Calculated properties

At the DFT (PBEsol) level, Al3Th in P6_3/mmc, No. 194 shows a modulus of rigidity (G) of 44 GPa and an E-modulus of 114 GPa.
At the DFT (r2SCAN) level, Lu2CdSe4 in Fd-3m shows a modulus of rigidity (G) of 21 GPa and an E-modulus of 57 GPa.
According to DFT (r2SCAN), NiTi6C4 in Cmcm, No. 63 has a modulus of rigidity (G) of 137 GPa and an E-modulus of 336 GPa.
According to DFT (r2SCAN), InTi3O in Pm-3m, No. 221 has a modulus of rigidity (G) of 83 GPa and an E-modulus of 207 GPa.
At the DFT (r2SCAN) level, Sc2SiTe in P6_3/mmc, No. 194 shows a modulus of rigidity (G) of 45 GPa and an E-modulus of 113 GPa.
At the DFT (r2SCAN) level, MnCu2Te2 in F-43m, No. 216 shows a modulus of rigidity (G) of 22 GPa and an E-modulus of 60 GPa.
At the r²SCAN+rVV10 level, In3MgSr in I-4m2, No. 119 shows a modulus of rigidity (G) of 30 GPa and an E-modulus of 73 GPa.
According to r²SCAN+U, NiCu3Cs2F10 in P-1, No. 2 has a modulus of rigidity (G) of 17 GPa and an E-modulus of 46 GPa.
According to r²SCAN+rVV10, IrLaCa2 in Cmcm, No. 63 has a modulus of rigidity (G) of 18 GPa and an E-modulus of 45 GPa.
At the r²SCAN+rVV10 level, Y2SiSe in R-3m shows a modulus of rigidity (G) of 46 GPa and an E-modulus of 114 GPa.
According to DFT (r2SCAN), Ti4FeS8 in C2/m, No. 12 has a modulus of rigidity (G) of 44 GPa and an E-modulus of 106 GPa.
According to DFT (r2SCAN), HfNbNi6 in Pmm2 has a modulus of rigidity (G) of 79 GPa and an E-modulus of 212 GPa.
At the DFT (r2SCAN) level, CoBe in Pm-3m shows a modulus of rigidity (G) of 119 GPa and an E-modulus of 299 GPa.
At the DFT (PBEsol) level, In2Co3O8 in C2/m, No. 12 shows a modulus of rigidity (G) of 69 GPa and an E-modulus of 185 GPa.
According to DFT (r2SCAN), Hf4CdN3 in P6_3/mmc, No. 194 has a modulus of rigidity (G) of 101 GPa and an E-modulus of 257 GPa.
At the DFT (r2SCAN) level, CoMoAs in Pnma, No. 62 shows a modulus of rigidity (G) of 98 GPa and an E-modulus of 254 GPa.